Simulation summary

* clean Cu(111), reaction HfCp(NMe2)3 → C11H22HfN3* + H* (by C-H scission; HfCp(NMe2)3 = (cyclopentadienyl)tris(dimethylamido)hafnium) at a full inhibitor layer of methanethiol (bound by MeSH → CH3S* + ½ H2; 6.1 per nm²), less one molecule per cell,, simulation cell cross-section 1.48 nm²: rev-vdW-DF2//r2SCAN+rVV10 (remark: not checked against measurements; a product has no bond to the surface, and might desorb; the inhibitors move aside, over an unknown barrier) reaction energy from the separated reactants to the adsorbed products 0.14 eV
* gas-phase dissociative electron attachment e⁻ + W(iPr)F5 → W(iPr)F4⁻ + F: ωB97M-V//ωB97X-D3(BJ) (remark: not checked against measurements) thermochemical threshold at 0 K 2.24 eV
* H interstitial near the interface of coherent Si0.5Ge0.5 on Si(001), 4.1 Å into the Si from interface 1, bonded to 2 Si at charge +1, bonded to 1 Si at charge -1, Fermi level at the VBM of Si0.5Ge0.5, against H2 molecules: DFT-r2SCAN (remark: one site in one model; not checked against measurements) formation energy (q = +1) 1.54 eV, formation energy (q = 0) 1.67 eV, formation energy (q = -1) 1.69 eV
* single gas-phase pair of neutral Ge and Hg atoms, different orbitals for different spins, lowest state found: scalar-relativistic r2SCAN ⟨S**2⟩ at r = 1.4 Å 2.01, ⟨S**2⟩ at r = 1.5 Å 2.01, ⟨S**2⟩ at r = 1.6 Å 2.01, ⟨S**2⟩ at r = 1.8 Å 2.01, ⟨S**2⟩ at r = 2 Å 2.01, ⟨S**2⟩ at r = 2.2 Å 2.01